At the DFT-r2SCAN level, Ag2SeS3 in Cc shows an energy separation ΔE to the next valence band of 0.04 eV.
According to DFT-r2SCAN, CsK3O5Sb2 in Cm has an energy separation ΔE to the next valence band of 0.34 eV.
According to r²SCAN+rVV10, AsS2 in P-1 has an energy separation ΔE to the next valence band of 0.25 eV.
According to DFT-r2SCAN, LiGeTaO5 in P21/c has an energy separation ΔE to the next valence band of 0.00 eV.